Relaxed structures from a DFT study of the aqueous oxidation of the Ge-Si bond of GeH(OH)2-SiH3 (a cluster model of SiGe) by H2SO5; 3 further explicit waters, its parts already together, multistep oxidation

They can include metastable forms and fragments. Learned potentials proposed many of the starting structures.

The products' complex (1 Ge, 14 H, 10 O, 1 S and 1 Si atoms, singlet), relaxed in B3LYP-D4 in a continuum of water:
27
pbc="F F F"
O 1.554 0.504 -0.351
Ge 1.07 -0.58 -1.686
O 1.812 -2.137 -1.299
Si -1.973 -0.913 -2.587
O -0.726 -0.735 -1.494
O 0.319 -0.92 2.751
S 1.624 -1.543 2.456
O 2.547 -0.391 1.873
O 2.319 -1.987 3.645
O 1.501 -2.561 1.41
O 0.25 2.882 -0.183
O -1.532 -0.471 1.014
O -2.002 2.001 1.099
H 1.08 1.376 -0.314
H 1.415 -0.117 -3.092
H 1.719 -2.355 -0.34
H -1.717 -0.067 -3.776
H -3.209 -0.482 -1.896
H -2.088 -2.331 -3.002
H -1.188 -0.621 0.082
H 2.16 -0.015 1.011
H 0.058 3.278 -1.049
H -1.208 2.413 0.676
H -1.742 0.551 1.09
H 0.773 3.55 0.29
H -2.034 2.353 2.002
H -0.781 -0.681 1.669

An intermediate (1 Ge, 14 H, 10 O, 1 S and 1 Si atoms, singlet), relaxed in B3LYP-D4 in a continuum of water:
27
pbc="F F F"
O 1.189 0.202 -1.597
Ge -0.494 -0.092 -2.704
O -1.498 -0.897 -1.114
Si -2.798 2.756 -0.553
O -2.148 1.443 0.336
O -1.523 2.012 1.519
S 0.096 1.591 1.581
O 0.474 2.358 2.743
O 0.667 2.04 0.319
O 0.108 0.148 1.738
O 2.51 -1.297 2.139
O -0.313 -2.962 -0.123
O 2.196 -1.934 -0.45
H 1.06 0.89 -0.894
H 0.033 -1.559 -3.062
H -1.718 -0.229 -0.43
H -3.461 2.045 -1.663
H -3.75 3.48 0.313
H -1.704 3.637 -1.006
H 2.467 -1.726 0.485
H -1.06 -1.7 -0.661
H 1.696 -0.752 2.143
H 3.225 -0.684 2.372
H 0.638 -2.713 -0.225
H -0.449 -3.069 0.832
H 2.948 -2.381 -0.87
H 1.606 -0.609 -1.167

An intermediate (1 Ge, 14 H, 10 O, 1 S and 1 Si atoms, singlet), relaxed in B3LYP-D4 in a continuum of water:
27
pbc="F F F"
O 0.848 1.985 -0.341
Ge 1.947 0.665 0.645
O 1.104 0.801 2.278
Si 1.85 -1.739 0.046
O 0.379 -1.057 -0.874
O -0.54 -2.099 -1.352
S -2.02 -1.811 -0.715
O -2.764 -2.922 -1.266
O -1.863 -1.852 0.741
O -2.426 -0.496 -1.197
O -1.366 0.281 2.211
O 0.649 0.953 -2.715
O -1.757 1.792 0.159
H 0.838 1.731 -1.328
H 3.221 1.529 0.798
H 1.304 1.616 2.768
H 1.01 -2.805 0.66
H 2.61 -2.141 -1.167
H 3.013 -1.826 1.051
H -1.644 0.992 1.542
H -0.126 1.977 -0.086
H -1.504 -0.582 1.708
H -0.343 0.441 2.312
H -2.068 1.063 -0.432
H 0.553 0.084 -2.254
H -2.367 2.537 0.045
H 1.461 0.882 -3.24

An intermediate (1 Ge, 14 H, 10 O, 1 S and 1 Si atoms, singlet), relaxed in B3LYP-D4 in a continuum of water:
27
pbc="F F F"
O 0.023 -1.579 2.378
Ge -0.886 0.265 1.583
O -1.436 -0.607 0.087
Si 1.258 1.335 1.537
O 1.692 -0.845 -2.434
O 1.942 -1.127 -1.045
S 1.518 -2.694 -0.683
O 2.319 -3.553 -1.523
O 1.883 -2.687 0.73
O 0.084 -2.782 -0.917
O -1.131 2.964 -1.329
O -0.626 0.451 -2.252
O -1.853 1.978 0.948
H 0.712 -2.03 1.824
H -1.874 0.136 2.739
H -0.972 -1.457 -0.071
H 1.425 1.958 0.205
H 2.317 0.338 1.801
H 1.247 2.377 2.593
H 0.815 -0.351 -2.392
H -0.631 -2.262 2.602
H -0.314 3.477 -1.231
H -0.869 2.132 -1.797
H -1.004 0.071 -1.412
H -1.228 0.173 -2.96
H -2.824 1.931 0.97
H -1.588 2.39 0.051

The products' complex (1 Ge, 14 H, 10 O, 1 S and 1 Si atoms, singlet), relaxed in B3LYP-D4 in a continuum of water:
27
pbc="F F F"
O 0.537 0.986 0.543
Ge -0.877 0.296 -0.327
O 0.163 -1.369 -0.815
Si -3.444 -0.778 1.301
O -1.903 -0.682 0.728
O -2.21 2.04 2.553
S -1.804 2.847 1.423
O -0.267 3.19 1.589
O -1.866 2.054 0.141
O -2.474 4.114 1.274
O 2.159 -1.202 0.914
O 1.719 -0.981 -2.934
O 3.899 -1.003 -1.138
H 0.256 2.37 1.299
H -1.212 0.585 -1.774
H 0.688 -1.244 -1.66
H -4.281 0.35 0.829
H -4.037 -2.049 0.813
H -3.416 -0.805 2.782
H 4.487 -1.751 -1.325
H 1.206 0.313 0.815
H 2.918 -1.193 0.272
H 2.432 -1.725 1.683
H 0.853 -1.562 -0.119
H 1.57 -0.13 -3.379
H 3.222 -1.025 -1.849
H 1.683 -1.648 -3.64

The reactants' complex (1 Ge, 14 H, 10 O, 1 S and 1 Si atoms, singlet), relaxed in B3LYP-D4 in a continuum of water:
27
pbc="F F F"
O 0.037 0.842 1.365
Ge 1.82 0.717 1.027
O 1.777 -0.044 -0.654
Si 2.704 -0.872 2.583
O -0.44 0.274 -2.094
O -0.484 1.624 -2.587
S -1.569 2.529 -1.708
O -2.819 1.784 -1.735
O -1.004 2.662 -0.372
O -1.555 3.742 -2.494
O -3.317 -0.621 -0.445
O 0.503 -2.49 -0.513
O -1.275 -1.317 0.933
H -0.391 1.511 0.777
H 2.392 2.132 0.857
H 1.112 -1.722 -0.626
H 1.813 -2.056 2.569
H 4.069 -1.24 2.138
H 2.743 -0.26 3.933
H 0.415 0.252 -1.573
H -3.122 0.221 -0.918
H -3.524 -1.264 -1.142
H 2.59 0.107 -1.165
H 1.009 -3.154 -0.019
H -0.618 -1.852 0.357
H -0.78 -0.444 1.154
H -2.088 -1.062 0.353

The reactants' complex (1 Ge, 14 H, 10 O, 1 S and 1 Si atoms, singlet), relaxed in B3LYP-D4 in a continuum of water:
27
pbc="F F F"
O -0.829 0.807 1.548
Ge 0.74 1.823 1.277
O 2.02 0.691 1.871
Si 1.129 2.241 -1.054
O 1.151 -1.779 -1.705
O 0.107 -0.787 -1.718
S -1.354 -1.495 -2.072
O -1.659 -2.378 -0.954
O -1.186 -2.18 -3.334
O -2.17 -0.291 -2.13
O -2.794 1.323 0.007
O 1.885 -1.804 0.854
O -0.733 -1.698 1.567
H -0.758 -0.249 1.557
H 0.557 2.95 2.3
H 2.089 0.671 2.84
H 2.075 1.225 -1.56
H -0.165 2.224 -1.767
H 1.737 3.592 -1.115
H -2.771 2.24 -0.31
H -1.625 1.053 0.936
H -2.613 0.768 -0.787
H 2.066 -0.904 1.228
H 0.219 -1.912 1.423
H 2.627 -2.372 1.108
H -1.164 -1.972 0.726
H 1.421 -1.788 -0.738
